First-principles data

## AlAsBiP (Cc)
DFT (LDA) results
volume: 24 Å^3/atom

## Hg₃STe₃Zn (R3m), (11-20)-plane biaxial strain: +2.4%
DFT-r2SCAN results
strain energy: 7.498 meV atom⁻¹
average in-plane normal stress (+ tensile, − compressive): 1.612 GPa